Task: estimate the r2SCAN+rVV10 result for the band of the O-H stretch of weakly hydrogen-bonded OH bonded to Si (the lower in wavenumber of 2 such; one mode per cell) at the reacting site before the step O-SiMe3* + HfCl4 → O-HfCl3* + SiMe3Cl (earlier: SiMe3(NMe2) binds at O-H and loses NMe2 as HNMe2) on Q³ α-cristobalite SiO2(101) surface (4.9 SiOH nm⁻²) (1.6 nm² cell) (remark: not checked against measurements).
Answer: IR band intensity per simulation cell (electric field along the surface normal) 15 km/mol